Computed values

r²SCAN run on trigonal Nb2W3Mo4 (11-20) surface (P-3m1, #164), film thickness 4.5 Å finished: γ_surf = 3.0 J m⁻²
r²SCAN run on orthorhombic MgHg2Zn2Te5 (Imm2, #44) finished: mh* (harmonic average over directions) = 0.200 m_e
SG4 run on rhombohedral CdZn5S3Se3 (R3, #146) finished: calculated largest eigenvalue gap in the neighborhood of the Fermi level = 1.189 eV, calculated gap between the highest occupied and lowest unoccupied levels = 1.189 eV
SevenNet-0 (machine-learned potential) run on rhombohedral InAu3Sn3 (R-3, #148) finished: average volume per atom = 26 Å3/atom
HSE run on cubic ScTaRuIr (F-43m, #216), neutral Sc vacancy, pure-element reservoirs, 32-atom supercell (remark: doubtful: it includes the strain energy of another functional's geometry) finished: defect formation enthalpy ΔHf = 2.0 eV
WC run on CrPd2Au6 (C2/m), (010) surface, 4.0 Å film (remark: not the ground state; doubtful: it includes the strain energy of another functional's geometry) finished: γ_surf = 1.7 J m⁻²
r²SCAN run on orthorhombic LaHfNO2 (I2_12_12_1, #24), C atom occupying a N lattice site, substituted fraction x = 1/6 finished: ΔE_sub = 4.3 eV
GGA-PBEsol run on tetragonal Sn2Pb3SeTe4 (I4/mmm, #139) finished: calculated electronic band gap = 0.0 eV
r²SCAN run on orthorhombic Si8C7Ge (Amm2, #38), neutral antisite Ge on the Si sublattice (site 1 of 4), 32-atom supercell finished: mean outward relaxation of the nearest neighbours around the defect = 0.066 Å, displacement d_max of the most displaced host atom = 0.074 Å
HSE run on Sn2TeSe6, two-dimensional crystal finished: ionization potential (IP) = 6.0 eV
r²SCAN run on monoclinic Mo2As3 (C2/m, #12) finished: average bond length from Mo to its 6 closest atoms = 2.558 Å
HSE run on PdNi2P (Cmcm), (010) surface, 8.3 Å film finished: average DOS within approximately ±0.2 eV of the Fermi level = 0.331 states/eV per atom
LDA run on monoclinic K5H3F2 (110) surface (C2/m, #12), film thickness 14.6 Å (remark: doubtful: it includes the strain energy of another functional's geometry) finished: γ_surf = 0.5 J m⁻²
r²SCAN run on Ag2Cu3F8 (C2/m), (110) surface, 5.1 Å film finished: CBM depth below vacuum = 5.4 eV
HSEsol run on tetragonal Eu2Ti2O5 (P4/mmm, #123) finished: calculated electronic band gap = 0.0 eV
PET-MAD-S 1.6 (machine-learned potential) run on monoclinic CaPtSi (010) surface (P2_1/c, #14), film thickness 11.5 Å finished: γ_surf = 1.1 J m⁻²